When AgAu2Cu2 (C2/c) ((001)-plane biaxial strain: +1.5%) is calculated with HSE06 hybrid DFT, the volume per atom is 15.7 Å3/atom. When 3R-NbSe2 (R3m) ((0001)-plane biaxial strain: +1%) is calculated with BEEF-vdW (remark: without LO-TO splitting), the highest-frequency Γ mode without LO–TO splitting is 266 1/cm. When Zr3HfSc (Cm) ((001)-plane biaxial strain: +2.4%) is calculated with DFT (PBEsol), the density of states N(E) averaged over approximately E_F ± 0.2 eV is 1.498 states/eV per atom, the energy difference ΔE with respect to the unstrained lattice is 10.57 meV per atom and the average in-plane stress (σ_xx + σ_yy)/2 (tensile > 0) is 2.957 GPa. We ran DFT (PBEsol) on CoLuC (P42/mmc) and found that its density of states N(E) averaged over approximately E_F ± 0.4 eV is 0.638 states/eV per atom, its spin polarization P close to the Fermi level is -21.19 %, its highest zone-center phonon frequency of the computed cell is 903.7 1/cm and its maximum local spin moment is 0.376 μB. We ran revTPSS on CaCs2Se2 (Ibam) (remark: doubtful: it includes the strain energy of another functional's geometry) and found that its E_form is -1.50 eV atom⁻¹. When Ca2BaI4Br2 (C2) is calculated with r2SCAN meta-GGA, the highest zone-center phonon frequency of the computed cell is 196.1 1/cm and the formation energy referenced to the P-31m phases of BaCa2Br6 and BaCa2I6 is 2.288 meV per atom. We ran HISS+SOC on InAgTeSe (I212121) and found that its formation energy referenced to the I-42d phases of AgInTe2 and AgInSe2 is 13.04 meV per atom. We ran r2SCAN meta-GGA on La4Ru4Si3Ge (I4mm) (at 1 GPa) and found that its relative volume variation is -1.555 %.